DFT results

strontium iodide SrI2 (Pbca), (010) facet, 7.6 Å thick film by HISS => ionization potential 7.41 eV
hafnium tin platinum selenide HfSn2PtSe8 (Cm), nanosheet, 2 ML by r²SCAN+rVV10 => ionization potential 5.96 eV
C3NH5Br (P-1), nanosheet, 1-layer-thick film by r²SCAN+D3(BJ) => ionization potential 7.09 eV
Al5P2AsSb2 (Imm2), (100) facet, 8.2 Å thick film by DFT-PBEsol => ionization potential 5.31 eV